the tin silicide SnSi<sub>7</sub> (space group Amm2) was studied in DFT (PBEsol), where its a-axis lattice constant equals 3.939 Å, its b equals 7.885 Å and its lattice constant c equals 11.14 Å.
Within GW (G0W0 from PBE), CsRbO<sub>6</sub>Cl<sub>2</sub> (space group R3m) is found to have a calculated band gap of 8.42 eV.
Within DFT (PBEsol), the (100) face of titanium niobium sulfide TiNbS<sub>4</sub> (space group Cmmm) (slab thickness = 12.5 Å) is found to have a N(E<sub>F</sub>) of 0.548 states/eV per atom.
In<sub>2</sub>SiGeO<sub>7</sub> (space group Cm) was studied in DFT (PBEsol), where its average electron effective mass equals 0.29 mₑ.